crystal & symmetry & case & method & remark & electron affinity [eV] \\
\hline
Ga$_3$PAs$_2$ & Imm2, no. 44 & (100) surface, film thickness 4.0 Å & r2SCAN+D3(BJ)-ATM & - & 3.6 \\
ilmenite NiTiO$_3$ & - & (10$\bar{1}$1) surface, film thickness 8.4 Å & r2SCAN & - & 4.6 \\
Si$_5$C & I$\bar{4}$m2, no. 119 & (100) surface, H-terminated 3.6 Å slab & LDA & - & 3.4 \\
InGaO$_3$ II & - & (10$\bar{1}$0) surface, film thickness 11.4 Å & HSE06@PBE & - & 4.4 \\
MoSeTe & R3m, no. 160 & 2D sheet, 1L nanosheet & PBE+D3(BJ) & doubtful & 3.4 \\
GeSb2SeTe3 & R3m & sheet, 1 layer & optB88-vdW & doubtful & 5.2 \\
GaAl$_2$PAs$_2$ & Imm2, no. 44 & (010) surface, film thickness 6.0 Å & revPBE+D3(BJ) & - & 4.8 \\
Ge$_5$Si & Imm2, no. 44 & (010) surface, H-terminated 18.2 Å slab & PBE0@PBE & - & 3.1 \\